Calculations on Fe_5/F-TiN(111) (full F layer on the next N sites) (lowest form found, unreacted with the surface) with r²SCAN+rVV10 (remark: this method missed its lab check; a larger cell may hold a lower, longer shape; rests on an intact structure that is metastable against reacting with the surface; an idealized termination) yield an island binding energy per atom with respect to well-separated adatoms (> 0 if bound) of 1.74 eV, an energy to remove one atom from the cluster as an isolated adatom of 2.82 eV, an energy per metal atom referenced to the bulk phase of the metal of 2.56 eV, an average binding energy per atom of the supported cluster, free-atom reference (positive = bound) of 2.32 eV and a binding energy relative to separate adsorbed clusters of 3 and 2 atoms (positive if bound) of 4.16 eV.
Calculations on the splitting of surface-bound SiH2I2 into surface-bound SiHI2 and H on the Co/Si-terminated (100) face of CoSi already carrying 8.5 adsorbed chlorine atoms per square nanometer (1.17 nm² cell) with rev-vdW-DF2 (remark: this method missed its lab check on clean surfaces' barriers; the surface itself rearranges; it may split as it lands; the layer rearranges into a higher form than its reference, and a lower one may exist) yield an E_TS − E_IS, with the adsorbed reactant as initial state of 1.70 eV.
Calculations on the surface step CpIr(cod)* → CpIr(cyclo[CH2CH2CHCHCH2CHCHCH])* + H* on the Ir(100) surface (cod: 1,5-cyclooctadiene) with harmonic transition-state theory on r²SCAN+rVV10//rev-vdW-DF2 (remark: the same calculation in rev-vdW-DF2 missed its lab check on barriers) yield a decadic logarithm of the forward rate coefficient in s⁻¹ at 200 °C of 6.6, a decadic logarithm of the forward rate coefficient in s⁻¹ at 300 °C of 7.6, a decadic logarithm of the forward rate coefficient in s⁻¹ at 400 °C of 8.3 and a log10 γ at 300 °C, γ = reaction probability per gas-surface collision of 0.0.
With rev-vdW-DF2, we obtain for Zr-doped Rh(110) (one substitutional dopant, site 1.2 Å below the surface) a Zr z-coordinate relative to the top atoms of the clean slab (positive towards vacuum) of -1.00 Å, a shift of Zr from its lattice site of 0.20 Å, a Zr–Rh nearest-neighbour distance of 2.65 Å, a Bader charge of the zirconium atom of 1.57 e and a Δr_max (host atoms) of 0.13 Å.